First-principles data

According to r2SCAN, BaSr7Ti8O24 (space group Pm-3m, no. 221) (remark: has imaginary modes) has a minimum phonon frequency (negative if imaginary) of -107 cm^-1 and a maximum phonon frequency of 830 cm^-1.

At the r2SCAN level, alpha-CsReO4 (space group I41/amd) (remark: has imaginary modes) shows a minimum phonon frequency (negative if imaginary) of -49 cm^-1 and a maximum phonon frequency of 1005 cm^-1.